Si substituting for Al at the (211) twin boundary in θ-CuAl2, GB solute coverage = 1.36 atoms nm⁻² by RPBE (remark: not checked against measurements; may include another fault beside the boundary) => segregation energy at the most favorable site relative to the corresponding bulk CuAl<sub>2</sub> site, negative if segregating -0.08 eV